{"formula": "Pb₄MgSe₅", "sg": "I4, No. 79", "case": "temperature: 300", "xc": "Boltzmann equation in r²SCAN+rVV10", "average phonon linewidth-to-frequency ratio at 300 K from the Boltzmann transport equation with r2SCAN [%]": 8.77}
{"formula": "Ba₂CuO₃", "sg": "Cmcm, No. 63", "xc": "r²SCAN+U", "calculated Kane energy EP of the lowest direct interband transition [eV]": 0.85, "calculated energy of the absorption threshold above the fundamental gap [eV]": 0.09, "refractive-index anisotropy at 589 nm": 0.745, "n at 589 nm": 2.46}
{"formula": "ScTiRuIr", "sg": "F4̄3m, No. 216", "xc": "r²SCAN", "volume [Å³/atom]": 15.4}
{"formula": "Ca₃As₂O₆", "sg": "P1̄, No. 2", "xc": "G₀W₀@r²SCAN (with r²SCAN's spin-orbit coupling added)", "calculated direct bandgap Eg,dir (G0W0 with SOC) [eV]": 5.88, "calculated direct QP gap minus fundamental QP gap (G_0W_0, SOC included) [eV]": 0.01}
{"formula": "LiBaIr", "sg": "P6̄m2, No. 187", "xc": "r²SCAN", "bulk modulus B0 [GPa]": 44}
{"formula": "Cu₂AgSnP₇", "sg": "P2₁, No. 4", "xc": "phonons at Γ and the response to a field (r²SCAN)", "ε_static as supplied to AMSET": 17.0, "effective polar optical phonon energy ħω_po [meV]": 15}
{"formula": "wurtzite GaAs", "sg": "P63mc", "case": "(10-10) surface", "experimental value": "GaAs (zinc-blende, F-43m): surface energy = 0.86 J/m² ((110) face)", "xc": "r²SCAN+rVV10", "γ_surf [J m⁻²]": 0.74}
{"formula": "LaAu₃In₂", "sg": "P6₃/mmc, No. 194", "xc": "r²SCAN", "ρ_calc [g/cc]": 11.77, "energy above the lowest-energy combination of other phases [meV atom⁻¹]": 32, "cohesive energy [eV atom⁻¹]": 3.78, "D(EF) [per eV per atom]": 0.28}
{"formula": "HoCoSb", "sg": "F-43m", "case": "double counting: fixed, bands: r2scan, kelvin: 600", "xc": "r²SCAN+DMFT at 600 K with a fixed double counting, paramagnetic, with an assumed rate for phonons", "remark": "with mostly assumed scattering", "DFT+DMFT thermopower S(600 K) [μV K⁻¹]": 10}
{"formula": "spinel CdAl₂S₄", "xc": "r²SCAN", "formation energy per atom [eV atom⁻¹]": -1.14}
{"formula": "Tl₄TiO₃S", "sg": "P2₁/m, No. 11", "xc": "r²SCAN+rVV10", "magnetic moment per atom [Bohr magnetons per atom]": 0.00}
{"formula": "Ca₃YO₄", "sg": "I4/mmm, No. 139", "xc": "r²SCAN", "volume [Å³/atom]": 13.7}